First-principles data

LaIr2SnGe in P4/nmm, Al substituting for Ge, 1 in 8 by r2SCAN+SOC -> density of states within about 0.4 eV of the Fermi level 0.541 states/eV per atom
BaCoF6 in R-3m, No. 166 by PBEsol -> density of states within about 0.4 eV of the Fermi level 0.526 states/eV per atom, spin polarisation near the Fermi level -89.43 %, largest spin moment on one atom 0.744 μB
Ti5Se4 in I4/m, No. 87, Sn_Ti defect (7-fold site), 1 in every 15 substituted by optB88-vdW -> density of states within about 0.4 eV of the Fermi level 0.718 states/eV per atom
Ta3In in P4/mmm by optB88-vdW -> density of states within about 0.4 eV of the Fermi level 0.598 states/eV per atom
zeta′-Au5Sn, substitutional vanadium impurity at the tin site, 1 in every 4 substituted by HISS -> density of states within about 0.4 eV of the Fermi level 0.286 states/eV per atom, spin polarisation near the Fermi level 17.10 %, net spin moment of the cell 2.706 μB, largest spin moment on one atom 2.685 μB
double perovskite Sr2CoMoO6 in I4/m, No. 87, Na_Sr defect, 1 in every 6 substituted by PBEsol (remark: not the ground state; doubtful: two programs disagree under PBEsol) -> density of states within about 0.4 eV of the Fermi level 0.372 states/eV per atom, spin polarisation near the Fermi level -60.09 %, net spin moment of the cell 9.933 μB
MgIn12Sn3 in P4/mmm, No. 123, neutral v_In defect (site 2 of 5), calculated in a cell of 32 atoms by PBEsol -> density of states within about 0.4 eV of the Fermi level 0.456 states/eV per atom
Hf3S3Se2Te in P3m1, Bi substituting for Te, 1 in 4 by HSE06+D3(BJ) -> density of states within about 0.4 eV of the Fermi level 0.159 states/eV per atom
SrPtNiGa2 in Cmme, Au substituting for Ni, 1 in 6 by r2SCAN+SOC -> density of states within about 0.4 eV of the Fermi level 0.500 states/eV per atom
CaMg4Sn3 in P4/mmm, No. 123, Cd_Mg defect, dopant: Cd, 12.5% by PBEsol -> density of states within about 0.4 eV of the Fermi level 0.289 states/eV per atom
Hf2Nb2CN3 in P4/mmm, No. 123, Mo_Hf defect (next to 6 N), 1 in every 8 substituted by HSE03 -> density of states within about 0.4 eV of the Fermi level 0.300 states/eV per atom
La2Pt3Al4Sn in P-4m2, neutral Al-on-Pt antisite (4-fold site), 30-atom cell by rev-vdW-DF2 -> density of states within about 0.4 eV of the Fermi level 0.537 states/eV per atom
Ti5Nb2Au in I4/mmm, No. 139, W_Ti defect (next to 8 Ti), 1 in every 20 substituted by r2SCAN+SOC -> density of states within about 0.4 eV of the Fermi level 1.319 states/eV per atom
A15 Nb3Ir by r²SCAN -> density of states within about 0.4 eV of the Fermi level 0.690 states/eV per atom
HfCo2Ga in P4/mmm, No. 123, Au_Co defect, 1 in every 16 substituted by r2SCAN+SOC (remark: doubtful: the average over energy may be far from the value at the Fermi level itself, and can even change the other way) -> density of states within about 0.4 eV of the Fermi level 0.667 states/eV per atom
La4YCu5 in P4/mmm, No. 123, K_La defect (14-fold site), dopant: K, 25% by r2SCAN+rVV10 -> density of states within about 0.4 eV of the Fermi level 0.828 states/eV per atom